{"formula": "gaseous Rh(allyl)(CO)3", "case": "name: (allyl)tricarbonylrhodium", "xc": "binary-encounter-Bethe (BEB) theory on G0W0 levels//ωB97X-D3(BJ)", "remark": "not checked against measurements", "electron-impact ionization rate coefficient (Maxwellian electrons, kT = 2 eV) [m³/s]": 8.6e-16, "electron-impact ionization rate coefficient (Maxwellian electrons, kT = 3 eV) [m³/s]": 5.6e-15, "electron-impact ionization rate coefficient (Maxwellian electrons, kT = 5 eV) [m³/s]": 3.2e-14, "electron-impact ionization rate coefficient (Maxwellian electrons, kT = 10 eV) [m³/s]": 1.6e-13}
{"formula": "gaseous Ir(PF3)2", "case": "name: bis(trifluorophosphine)iridium", "xc": "binary-encounter-Bethe (BEB) theory on G0W0 levels//ωB97X-D3(BJ)", "remark": "not checked against measurements", "electron-impact ionization rate coefficient (Maxwellian electrons, kT = 2 eV) [m³/s]": 7.4e-16, "electron-impact ionization rate coefficient (Maxwellian electrons, kT = 3 eV) [m³/s]": 4.6e-15, "electron-impact ionization rate coefficient (Maxwellian electrons, kT = 5 eV) [m³/s]": 2.5e-14, "electron-impact ionization rate coefficient (Maxwellian electrons, kT = 10 eV) [m³/s]": 1.2e-13}
{"formula": "gaseous LaFCl2", "case": "name: dichlorofluorolanthanum", "xc": "binary-encounter-Bethe (BEB) theory on G0W0 levels//ωB97X-D3(BJ)", "remark": "not checked against measurements", "electron-impact ionization rate coefficient (Maxwellian electrons, kT = 2 eV) [m³/s]": 3e-16, "electron-impact ionization rate coefficient (Maxwellian electrons, kT = 3 eV) [m³/s]": 2.7e-15, "electron-impact ionization rate coefficient (Maxwellian electrons, kT = 5 eV) [m³/s]": 1.9e-14, "electron-impact ionization rate coefficient (Maxwellian electrons, kT = 10 eV) [m³/s]": 9.6e-14}
{"formula": "gaseous SeH(NMe2)", "case": "name: (dimethylamido)hydridoselenium", "xc": "binary-encounter-Bethe (BEB) theory on G0W0 levels//ωB97X-D3(BJ)", "remark": "not checked against measurements", "electron-impact ionization rate coefficient (Maxwellian electrons, kT = 2 eV) [m³/s]": 5.3e-16, "electron-impact ionization rate coefficient (Maxwellian electrons, kT = 3 eV) [m³/s]": 3.7e-15, "electron-impact ionization rate coefficient (Maxwellian electrons, kT = 5 eV) [m³/s]": 2.1e-14, "electron-impact ionization rate coefficient (Maxwellian electrons, kT = 10 eV) [m³/s]": 1e-13}
{"formula": "gaseous NbCl3", "case": "name: niobium trichloride", "xc": "binary-encounter-Bethe (BEB) theory on G0W0 levels//ωB97X-D3(BJ)", "remark": "not checked against measurements", "electron-impact ionization rate coefficient (Maxwellian electrons, kT = 2 eV) [m³/s]": 4.4e-16, "electron-impact ionization rate coefficient (Maxwellian electrons, kT = 3 eV) [m³/s]": 3.5e-15, "electron-impact ionization rate coefficient (Maxwellian electrons, kT = 5 eV) [m³/s]": 2.3e-14, "electron-impact ionization rate coefficient (Maxwellian electrons, kT = 10 eV) [m³/s]": 1.1e-13}
{"formula": "gaseous NMe2Pr", "case": "name: N,N-dimethylpropylamine", "xc": "binary-encounter-Bethe (BEB) theory on G0W0 levels//ωB97X-D3(BJ)", "remark": "not checked against measurements", "electron-impact ionization rate coefficient (Maxwellian electrons, kT = 2 eV) [m³/s]": 4.1e-16, "electron-impact ionization rate coefficient (Maxwellian electrons, kT = 3 eV) [m³/s]": 3.2e-15, "electron-impact ionization rate coefficient (Maxwellian electrons, kT = 5 eV) [m³/s]": 2.2e-14, "electron-impact ionization rate coefficient (Maxwellian electrons, kT = 10 eV) [m³/s]": 1.2e-13}
{"formula": "gaseous B(OH)2", "case": "name: dihydroxoboron", "xc": "binary-encounter-Bethe (BEB) theory on G0W0 levels//ωB97X-D3(BJ)", "remark": "not checked against measurements", "electron-impact ionization rate coefficient (Maxwellian electrons, kT = 2 eV) [m³/s]": 1.6e-16, "electron-impact ionization rate coefficient (Maxwellian electrons, kT = 3 eV) [m³/s]": 1.1e-15, "electron-impact ionization rate coefficient (Maxwellian electrons, kT = 5 eV) [m³/s]": 6.7e-15, "electron-impact ionization rate coefficient (Maxwellian electrons, kT = 10 eV) [m³/s]": 3.5e-14}
{"formula": "gaseous MoCpMe2", "case": "name: (cyclopentadienyl)dimethylmolybdenum", "xc": "binary-encounter-Bethe (BEB) theory on G0W0 levels//ωB97X-D3(BJ)", "remark": "not checked against measurements; a ground state's spin is unsure", "electron-impact ionization rate coefficient (Maxwellian electrons, kT = 2 eV) [m³/s]": 1.5e-15, "electron-impact ionization rate coefficient (Maxwellian electrons, kT = 3 eV) [m³/s]": 8.8e-15, "electron-impact ionization rate coefficient (Maxwellian electrons, kT = 5 eV) [m³/s]": 4.6e-14, "electron-impact ionization rate coefficient (Maxwellian electrons, kT = 10 eV) [m³/s]": 2e-13}
{"formula": "gaseous AsHBr", "case": "name: bromohydridoarsenic", "xc": "binary-encounter-Bethe (BEB) theory on G0W0 levels//ωB97X-D3(BJ)", "remark": "not checked against measurements", "electron-impact ionization rate coefficient (Maxwellian electrons, kT = 2 eV) [m³/s]": 4.1e-16, "electron-impact ionization rate coefficient (Maxwellian electrons, kT = 3 eV) [m³/s]": 3e-15, "electron-impact ionization rate coefficient (Maxwellian electrons, kT = 5 eV) [m³/s]": 1.7e-14, "electron-impact ionization rate coefficient (Maxwellian electrons, kT = 10 eV) [m³/s]": 7.8e-14}
{"formula": "gaseous TaCl5(NH3)", "case": "name: amminepentachlorotantalum", "xc": "binary-encounter-Bethe (BEB) theory on G0W0 levels//ωB97X-D3(BJ)", "remark": "not checked against measurements", "electron-impact ionization rate coefficient (Maxwellian electrons, kT = 2 eV) [m³/s]": 5e-16, "electron-impact ionization rate coefficient (Maxwellian electrons, kT = 3 eV) [m³/s]": 4.8e-15, "electron-impact ionization rate coefficient (Maxwellian electrons, kT = 5 eV) [m³/s]": 3.4e-14, "electron-impact ionization rate coefficient (Maxwellian electrons, kT = 10 eV) [m³/s]": 1.8e-13}
{"formula": "gaseous GaMe2(OSiMe3)", "case": "name: dimethyl(trimethylsiloxo)gallium", "xc": "binary-encounter-Bethe (BEB) theory on G0W0 levels//ωB97X-D3(BJ)", "remark": "not checked against measurements", "electron-impact ionization rate coefficient (Maxwellian electrons, kT = 2 eV) [m³/s]": 4.7e-16, "electron-impact ionization rate coefficient (Maxwellian electrons, kT = 3 eV) [m³/s]": 4.3e-15, "electron-impact ionization rate coefficient (Maxwellian electrons, kT = 5 eV) [m³/s]": 3e-14, "electron-impact ionization rate coefficient (Maxwellian electrons, kT = 10 eV) [m³/s]": 1.7e-13}
{"formula": "gaseous Ir(acac)2", "case": "name: bis(acetylacetonato)iridium", "xc": "binary-encounter-Bethe (BEB) theory on G0W0 levels//ωB97X-D3(BJ)", "remark": "not checked against measurements", "electron-impact ionization rate coefficient (Maxwellian electrons, kT = 2 eV) [m³/s]": 2.2e-15, "electron-impact ionization rate coefficient (Maxwellian electrons, kT = 3 eV) [m³/s]": 1.3e-14, "electron-impact ionization rate coefficient (Maxwellian electrons, kT = 5 eV) [m³/s]": 6.6e-14, "electron-impact ionization rate coefficient (Maxwellian electrons, kT = 10 eV) [m³/s]": 3e-13}